{"formula": "LaRu3Si2", "sg": "#191", "case": "-2.4% biaxial strain in the (0001) plane", "xc": "LAK", "remark": "doubtful", "density of states within about 0.2 eV of the Fermi level [states/eV per atom]": 0.844}
{"formula": "Sn5GeSi4", "sg": "#160", "case": "+2% biaxial strain in the (11-20) plane", "xc": "PBEsol", "density of states within about 0.2 eV of the Fermi level [states/eV per atom]": 0.200, "energy relative to the unstrained cell [meV/atom]": 5.975, "mean in-plane stress, positive in tension [GPa]": 1.819}
{"formula": "RuPt2NiSi4", "sg": "#6", "xc": "r2SCAN", "density of states within about 0.2 eV of the Fermi level [states/eV per atom]": 0.342}
{"formula": "CuRu", "sg": "#221", "case": "on the lattice of TiRu", "xc": "AM05", "density of states within about 0.2 eV of the Fermi level [states/eV per atom]": 1.481, "mean Fermi velocity [10⁵ m/s]": 3.319, "largest spin moment on one atom [μB]": 0.000}